Computed values

Compound & System & Method & Remark & Carbon-13 contact hyperfine coupling [MHz] & ¹³C anisotropic hyperfine parameter b (A∥ = a + 2b) [MHz] \\
\hline
4H-SiC & Mo in an interstitial position, 4H polytype, charge +2, spin 1, about Cs symmetry, nucleus: C with 4 Si at 1.85 to 2.04 Å and 1 Mo at 2.17 Å, 2.17 Å from the atom with the most spin, mean of 2 alike & r2SCAN on HSE06 geometries & the ground state is unsure; in a test radical the isotropic part was over 25% off the all-electron value & 4.91 & 4.65 \\